Simulation summary

Task: estimate the DFT-PBEsol result for Fe5Co6Ga [Immm].
Answer: computed band gap 0.00 eV

Q: What does HISS+SOC give for Nb2RhAu2(001) [Immm] (14.3 Å film)?
A: The computed band gap is 0.00 eV.

Q: What does HISS give for Ca2HfPbO6 [P21/c]?
A: The computed band gap is 4.79 eV.

Task: estimate the DFT-HSE06 result for Al2C [P63/mmc].
Answer: computed band gap 0.42 eV